Simulation summary

compound  symmetry  case  functional  remark  result
BaPdGa  P21/c  -  PBEsol  -  minimum optical phonon frequency ω_min at the Γ point (imaginary modes negative) 40.80 cm-1
Zr2NiGeSi  C2/m  -  PBEsol  -  minimum optical phonon frequency ω_min at the Γ point (imaginary modes negative) 87.94 cm-1
LaCoGe  I41md  -  SevenNet-l3i5 (machine-learned potential)  -  minimum optical phonon frequency ω_min at the Γ point (imaginary modes negative) 35.70 cm-1
ScAsS4  I-4  -  HSE06  doubtful: it relaxed to a cell whose proportions differ from the given one's by over 8%  minimum optical phonon frequency ω_min at the Γ point (imaginary modes negative) 68.71 cm-1
Cd4MgIn3  R-3m  -  PET-OMat-S (machine-learned potential)  -  minimum optical phonon frequency ω_min at the Γ point (imaginary modes negative) 11.71 cm-1
Sr2Au2InGa5  C2  -  PET-OMat-S (machine-learned potential)  -  minimum optical phonon frequency ω_min at the Γ point (imaginary modes negative) 41.12 cm-1
PtAuBi2  P-3m1  -  LDA  -  minimum optical phonon frequency ω_min at the Γ point (imaginary modes negative) 68.84 cm-1
Ta2PdNiSi4  Pm  -  PET-OMat-S (machine-learned potential)  -  minimum optical phonon frequency ω_min at the Γ point (imaginary modes negative) 54.32 cm-1
ErAsO4  I41/a  -  MACE-MPA-0 (machine-learned potential)  -  minimum optical phonon frequency ω_min at the Γ point (imaginary modes negative) 108.1 cm-1
Fe2CoB2  Immm  -  SevenNet-0 (machine-learned potential)  -  minimum optical phonon frequency ω_min at the Γ point (imaginary modes negative) 192.2 cm-1
Cs2SrSnGeS4  Cm  -  SevenNet-0 (machine-learned potential)  -  minimum optical phonon frequency ω_min at the Γ point (imaginary modes negative) -47.56 cm-1
GdBi2O4Cl  P4/mmm  -3% equibiaxial strain in (001)  PBEsol  -  minimum optical phonon frequency ω_min at the Γ point (imaginary modes negative) 60.66 cm-1
CuGe2SSe2  P3m1  -  PET-MAD-S 1.6 (machine-learned potential)  -  minimum optical phonon frequency ω_min at the Γ point (imaginary modes negative) -98.32 cm-1
Cd2InVAs4  I-4  -  PET-OMat-S (machine-learned potential)  -  minimum optical phonon frequency ω_min at the Γ point (imaginary modes negative) 38.53 cm-1
MnAuAg  I4mm  -  PBEsol  -  minimum optical phonon frequency ω_min at the Γ point (imaginary modes negative) 133.2 cm-1
InCoS2  R-3m  -  LDA  -  minimum optical phonon frequency ω_min at the Γ point (imaginary modes negative) 18.43 cm-1
KCaHf2O6  Cmmm  -  SevenNet-0 (machine-learned potential)  -  minimum optical phonon frequency ω_min at the Γ point (imaginary modes negative) -125.4 cm-1
Ni2CrAl3O8  R-3m  -  PET-OMat-S (machine-learned potential)  -  minimum optical phonon frequency ω_min at the Γ point (imaginary modes negative) 183.4 cm-1
Sr2OPo  P4/nmm  -  PBEsol  -  minimum optical phonon frequency ω_min at the Γ point (imaginary modes negative) 35.82 cm-1; ⟨ε∞⟩ 6.163; zero-frequency electronic refractive index (directional average) 2.483
LiTaIrAl  F-43m  -  LDA  -  minimum optical phonon frequency ω_min at the Γ point (imaginary modes negative) 177.6 cm-1
Ta3W2Ni  Cmmm  -  MACE-MPA-0 (machine-learned potential)  -  minimum optical phonon frequency ω_min at the Γ point (imaginary modes negative) 75.73 cm-1
CH3N3O2Se  P-1  at 4 GPa  r²SCAN+D3(BJ)  -  minimum optical phonon frequency ω_min at the Γ point (imaginary modes negative) 55.33 cm-1
WMo2Pt  Amm2  -  PET-MAD-S 1.6 (machine-learned potential)  -  minimum optical phonon frequency ω_min at the Γ point (imaginary modes negative) 77.36 cm-1
Mg6Ag2Ga  P-3m1  -  PET-MAD-S 1.6 (machine-learned potential)  -  minimum optical phonon frequency ω_min at the Γ point (imaginary modes negative) 35.36 cm-1
Zr8NiPdGa2  P422  -  MACE-MPA-0 (machine-learned potential)  -  minimum optical phonon frequency ω_min at the Γ point (imaginary modes negative) 78.33 cm-1
TiPd7  P-6m2  -  PET-OMat-S (machine-learned potential)  -  minimum optical phonon frequency ω_min at the Γ point (imaginary modes negative) 25.97 cm-1
HfPdPb  Pnma  -  PET-OMat-S (machine-learned potential)  -  minimum optical phonon frequency ω_min at the Γ point (imaginary modes negative) 31.91 cm-1
CdBe4SSe4  R3m  -  PET-OMat-S (machine-learned potential)  -  minimum optical phonon frequency ω_min at the Γ point (imaginary modes negative) 37.30 cm-1
Ge7C  P-43m  -  MACE-MPA-0 (machine-learned potential)  -  minimum optical phonon frequency ω_min at the Γ point (imaginary modes negative) 84.67 cm-1
VPdCoNi  Pmmm  -  PBEsol  -  minimum optical phonon frequency ω_min at the Γ point (imaginary modes negative) 69.88 cm-1
La4Rh4AlIn  C2/m  -  SevenNet-l3i5 (machine-learned potential)  -  minimum optical phonon frequency ω_min at the Γ point (imaginary modes negative) 40.50 cm-1
Fe2Ir  Cmcm  -  MACE-MPA-0 (machine-learned potential)  not the ground state  minimum optical phonon frequency ω_min at the Γ point (imaginary modes negative) 61.55 cm-1